Calculated properties

Calculations on Ta(i) in monoclinic HfO2 (space group P21/c) (μ_tot(q = 0) = 1 μB, μ_tot(q = -1) = 0 μB) with HISS (remark: such values missed their lab check) yield an E_rel (q = 0, from the q = -1 geometry) of 0.66 eV, a S (q = 0, from the q = -1 geometry) of 17, an effective phonon energy ħΩ in charge state 0, along the 0/-1 configuration coordinate of 28 meV, an E_rel (q = -1, from the q = 0 geometry) of 0.64 eV, a S (q = -1, from the q = 0 geometry) of 17 and an effective phonon energy ħΩ in charge state -1, along the 0/-1 configuration coordinate of 27 meV.